DFT results

## C7H8N4Te in P21, -2% biaxial strain in the (010) plane
r2SCAN+D3(BJ) results
remark: doubtful
electron effective mass: 4.07 electron masses

## MnPS₃ in C2/m
r2SCAN+rVV10 results
volume: 20 Å³ per atom